Simulation summary

When the (11$\bar{1}$) facet of PbO (C2/c) is calculated with r2SCAN meta-GGA, the ionization potential (IP) is 5.10 eV.
When BeCdS$_2$ (Pna2$_1$) is calculated with HSE06 hybrid DFT, the magnetic moment is 0.00 μB per atom.
We ran r2SCAN meta-GGA on Mo11TcGe12Si12 (Amm2) and found that its crystallographic density D$_x$ is 7.70 g/cm3, its formation energy ΔE$_{cp}$ relative to the most competing phases is 67 meV per atom, its cohesive energy of the solid is 5.00 eV atom⁻¹ and its density of states at the Fermi level is 0.15 per eV per atom.
We ran r2SCAN meta-GGA on HfZnBa$_2$GeO$_3$ (P4/nmm) and found that its shear elastic modulus is 59 GPa and its Young's modulus is 147 GPa.